## zinc blende GaN co-doped with 4.17% Be and 4.17% Hf on the cation sites, stress-free, one quasi-random Ga44Be2Hf2N48 cell
DFT-LDA results
remark: not checked against measurements
ΔE vs. wurtzite (B4): 21.6 meV per formula unit

## layered hexagonal (held flat) GaN with Sr on 4.17% of the cation sites and Sn on 4.17% of the cation sites, stress-free, one quasi-random Ga44Sr2Sn2N48 cell
DFT (PBEsol) results
remark: not checked against measurements
ΔE vs. wurtzite (B4): 431.3 meV per formula unit

## planar-constrained layered hexagonal phase of Al₀.₆₇Sc₀.₃₃N with 8.33% of the cations replaced by Zn and 8.33% of the anions by O, stress-free, one quasi-random Al28Sc16Zn4N44O4 cell
r2SCAN+rVV10 results
remark: not checked against measurements
ΔE vs. wurtzite (B4): 86.2 meV per formula unit

## Al₀.₆₇Sc₀.₃₃N in the zinc blende structure with zinc occupying 2.08% of the cation sites and oxygen 2.08% of the anion sites, stress-free, one quasi-random Al31Sc16ZnN47O cell
DFT (PBEsol) results
remark: not checked against measurements
ΔE vs. wurtzite (B4): 99.7 meV per formula unit

## Zn₀.₆₇Mg₀.₃₃O in the NaCl (B1) structure with 8.33% indium on the metal sites and compensating metal vacancies on 4.17% of them, stress-free, one quasi-random Zn26Mg16In4O48 cell
r2SCAN meta-GGA results
remark: the same calculation in r2SCAN+rVV10 missed its lab check
ΔE vs. wurtzite (B4): -2.1 meV per formula unit

## zinc blende AlN co-doped with 4.17% Be and 4.17% Sn on the cation sites, stress-free, one quasi-random Al44Be2Sn2N48 cell
DFT (PBEsol) results
remark: not checked against measurements
ΔE vs. wurtzite (B4): 49.4 meV per formula unit

## zinc blende AlN co-doped with 8.33% Sr and 8.33% Zr on the cation sites, stress-free, one quasi-random Al40Sr4Zr4N48 cell
DFT-LDA results
remark: not checked against measurements
ΔE vs. wurtzite (B4): 49.7 meV per formula unit

## layered hexagonal phase of AlN containing strontium at 12.5% and hafnium at 12.5% of the cation sites, constrained to stay flat, stress-free, one quasi-random Al36Sr6Hf6N48 cell
r2SCAN+rVV10 results
remark: not checked against measurements
ΔE vs. wurtzite (B4): 205.6 meV per formula unit